Formula  Space group  System  Theory  900 K Seebeck coefficient when doped to 1e+18 carriers per cubic centimeter [uV/K]  900 K Seebeck coefficient when doped to 1e+19 carriers per cubic centimeter [uV/K]  900 K Seebeck coefficient when doped to 1e+20 carriers per cubic centimeter [uV/K]  900 K Seebeck coefficient when doped to 1e+21 carriers per cubic centimeter [uV/K]
zinc-blende BeS  F-43m  holes  HSE06 with spin–orbit coupling  730  532  336  156